* amorphous In3GaZn2O8 capped with amorphous Al2O3, In atom (bonded to 4 O at 2.14 to 2.44 Å and 1 Ga at 2.71 Å; 1.9 Å from the defect's centre; 0.3 Å into the amorphous In3GaZn2O8 from the interface) at an O vacancy (charge 0; 1.1 Å into the amorphous In3GaZn2O8 from the interface) in a stack: hybrid DFT (HSE06) (remark: one small model of the interface; includes a wider rearrangement of the stack; atoms move off their sites) In IAO charge (ground state) 0.89 e